At the r²SCAN+U level, O12Pu3Rb2Zn [P-1, No. 2] shows an average net Bader charge per Rb atom of 0.93 e, an average net Bader charge per Zn atom of 1.48 e, an average net Bader charge per Pu atom of 2.77 e and an average net Bader charge per O atom of -0.97 e.
At the r²SCAN level, La2AgPdO6 [P-1] shows an average net Bader charge per Ag atom of 0.96 e, an average net Bader charge per La atom of 2.17 e, an average net Bader charge per Pd atom of 1.43 e and an average net Bader charge per O atom of -1.12 e.
At the r²SCAN level, CP2Ti4 [Pbam, No. 55] shows an average net Bader charge per Ti atom of 1.44 e, an average net Bader charge per C atom of -2.17 e and an average net Bader charge per P atom of -1.79 e.
At the r²SCAN+rVV10 level, CeGdSe4S2 [Amm2] shows an average net Bader charge per Ce atom of 1.82 e, an average net Bader charge per Gd atom of 1.86 e, an average net Bader charge per Se atom of -0.30 e and an average net Bader charge per S atom of -1.24 e.